formula & symmetry & functional & remark & result \\
\hline
Na4Co7O14 & P-6 & r²SCAN+U shifted to the HSE06 gap & - & refractive index at 589 nm (across c) 2.76; refractive index at 589 nm (along c) 2.18 \\
NiSbP & P21/c & r²SCAN & - & interband ε2 (0.5 eV) 32; interband ε2 (0.75 eV) 21; interband ε2 (1 eV) 20; interband ε2 (1.25 eV) 25; interband ε2 (1.5 eV) 27; interband ε2 (2 eV) 34 \\
PdCuSn4 & I4/mcm & r²SCAN & - & width of hyperbolic range 0.00 eV; mean interband ε2 from 800 to 2500 nm 74 \\
Ca$_{2}$BiO$_{2}$(AsO$_{4}$) & Cmc2$_{1}$, #36 & r²SCAN & - & electrons per atom (filled shells, Bi 6s) 1.7; band centre from the valence band top (filled shells, Bi 6s) -7.80 eV; electrons per atom (filled shells, Bi 6p) 1.4; band centre from the valence band top (filled shells, Bi 6p) -3.03 eV; electrons per atom (filled shells, As 4s) 0.5; band centre from the valence band top (filled shells, As 4s) -8.47 eV \\
tetragonal As$_2$CaMnRh & I$\bar{4}$m2 & r²SCAN & - & net moment 0.0 μB/atom \\
SmYS$_{2}$Br$_{2}$ & Pmm2, #25 & HSE & 4f levels left out & theoretical band gap 3.8 eV \\
YSc$_{2}$Zn & Immm, #71 & r²SCAN & - & colour CIELAB (L*) 76; colour CIELAB (a*) -2; colour CIELAB (b*) 0.00; colour CIELAB (C*) 2 \\
K$_{3}$Pm$_{2}$DySe$_{6}$ & C2/m, #12 & r²SCAN+rVV10 & - & volume 29 Å³/atom \\